{"compound": "bare (111)-oriented rhodium surface", "system": "surface Rh atom (bonded to 9 Rh, and to Ru of the adsorbate; level with the adsorbate-free surface's top heavy atom; one of 3 alike) beside the adsorbed product of the step RuCp2 → Ru(C5H5)* + C5H5*, surface coverage 1.01 nm⁻²", "method": "PBEsol ΔSCF on r2SCAN+rVV10 geometries", "remark": "its lab check passed, but had no case like this; the product may have lower forms", "Rh 3d5/2 core-level binding energy (CLBE, Fermi-level reference, aligned to one measured peak) [eV]": 307.05, "Rh 3d5/2 CLS relative to the substrate component [eV]": -0.17}